DFT results

the gas-phase ligand exchange CrO2Cl2 + Al(CH3)3 → CrO2(CH3)Cl + Al(CH3)2Cl; ωB97X-D3(BJ) (remark: a species has a lower, rearranged form); change in entropy from reactants to products at 298 K and 1 bar: 9.1 J/(mol K); ΔZPVE from reactants to products: 3.3 kJ/mol
Ir on Ti's site in amorphous TiB2, mean over sites; DFT-r2SCAN (remark: a learned potential made the glass); Bader charge on the Ir atom: -0.60 e; Ir Bader volume: 17.6 Å3; μ(Ir): 0.0 Bohr magnetons; minimum interatomic distance to Ir: 2.18 Å
Si, substitutional zinc impurity paired with interstitial iron (Zn(Si)–Fe(i)), charge -1, spin 3/2, about C3v symmetry, nucleus: Si with 4 Si at 2.34 to 2.37 Å, 4.44 Å from the atom with the most spin, mean of 6 alike; r2SCAN on HSE06 geometries (remark: the isotropic part lacks core polarization); isotropic hyperfine constant a(²⁹Si): -3.04 MHz; silicon-29 dipolar hyperfine coupling constant (A∥ − A_iso)/2: -0.44 MHz
hexagonal La2O3, silicon atom occupying a lanthanum lattice site paired with a vacancy on the lanthanum sublattice (SiLa–VLa), charge -2, atom: Si with 4 O at 1.64 to 1.67 Å, part of the defect; DFT-r2SCAN; net Bader charge on Si in the ground state: 3.15 e
substrate-free HfO2 film 5 cation layers thick, cut parallel to the (101) plane of the tetragonal P42/nmc crystal, planes indexed using lattice constants 3.6, 3.6, 5.2 Å, after adsorption of 1 HCl on each face of the 45 Å² cell; r2SCAN+rVV10 (remark: not checked against measurements; sensitive to the arrangement of H; the k-mesh can miss a band edge); χ (bulk CBM, two-surface average): 2.96 eV
the Σ9 (114)[1-10] symmetric tilt grain boundary in rock-salt MgO; DFT-HSE06 (remark: not checked against measurements); work of separation, W_sep: 2.18 J/m2
gas-phase dissociative ionization e⁻ + MoMeCl4 → MoMeCl3⁺ + Cl + 2 e⁻; B2GP-PLYP-D3(BJ)//ωB97X-D3(BJ) (remark: not checked against measurements); thermodynamic threshold energy at 0 K: 10.52 eV
tetragonal-phase (P4mm) PbTiO3(001) with SrO-terminated SrRuO3(001) top and bottom contacts shorted together, 17 cation planes thick, ending in TiO2, cubic perovskite SrRuO3 strained to fit the film, abrupt single-domain model, with Hf in place of all the outermost cations at its top interface; RPBE on r2SCAN+rVV10 geometries (remark: not checked against measurements; sensitive to spin; a band edge is near the Fermi level in r2SCAN+rVV10, so carriers may spill into the film; carriers spilled into the film in r2SCAN+rVV10, so barriers and fields reflect a pinned band edge, not the interface); ΔΦBn (mean of top and bottom interfaces, up minus down polarization): 0.44 eV
gas-phase dissociative ionization e⁻ + SiCl2(NMe3) → SiCl(NMe3)⁺ + Cl + 2 e⁻; r2SCAN-D4//ωB97X-D3(BJ) (remark: not checked against measurements); thermodynamic threshold energy at 0 K: 10.36 eV
wurtzite GaN (space group P63mc), vacancy of N, charge +2, spin 1/2, about C3v symmetry, nucleus: N with 4 Ga at 1.89 to 1.98 Å, 1.89 Å from the atom with the most spin, mean of 6 alike; DD-PBE0 on HSE06 geometries (remark: this charge is never the stable one); isotropic hyperfine parameter A_iso of ¹⁴N: 3.63 MHz; axial part b of the ¹⁴N hyperfine interaction (A∥ = a_iso + 2b): 1.30 MHz; ¹⁴N quadrupole coupling constant e²qQ/h: 0.61 MHz; Voronoi spin population of the atom: 0.025 electrons
WO(CH3)Cl3 on W(110); optB88-vdW//rev-vdW-DF2 (remark: the same calculation in rev-vdW-DF2 missed its lab check; some starts fell apart, so it may be short-lived); formation energy referenced to solid W and gas-phase CH4, HCl, H2O and H2: -4.67 eV
amorphous HfO2/amorphous SiO2 heterostructure, O atom (bonded to 3 Hf at 2.08 to 2.13 Å; 2.1 Å from the defect's centre; 5.2 Å into the amorphous HfO2 from the interface) at an O vacancy (charge +2; 5.5 Å into the amorphous HfO2 from the interface) in a stack; r2SCAN ΔSCF on HSE06 geometries (remark: atoms' shifts narrowly missed their lab check; one small model of the interface); O 1s CLS vs. mean BE inside defect-free a-HfO2: 0.40 eV